Computed values

When ThSnAs in P4/nmm is calculated with r²SCAN, the intrinsic resistivity at 300 K is 32.1 micro-ohm cm.

When Sc$_2$IrH$_2$ in I4/mmm, No. 139 is calculated with GGA-PBEsol, the intrinsic resistivity at 300 K is 9.8 micro-ohm cm.

We ran GGA-PBEsol on K$_5$CdP in P-6m2, No. 187 and found that its intrinsic resistivity at 300 K is 15.4 micro-ohm cm.

When Li$_4$H in Pm-3m, No. 221 is calculated with GGA-PBEsol, the intrinsic resistivity at 300 K is 38.4 micro-ohm cm.

When LiPt$_2$Zn in P4/mmm, No. 123 is calculated with GGA-PBEsol, the intrinsic resistivity at 300 K is 3.9 micro-ohm cm.

When Na$_2$Au in Fddd, No. 70 is calculated with r²SCAN, the intrinsic resistivity at 300 K is 9.4 micro-ohm cm.

When WTcIr$_2$ in Pmm2, No. 25 is calculated with GGA-PBEsol, the intrinsic resistivity at 300 K is 9.0 micro-ohm cm.

We ran GGA-PBEsol on RbAlSn in P4/nmm, No. 129 and found that its intrinsic resistivity at 300 K is 57.5 micro-ohm cm.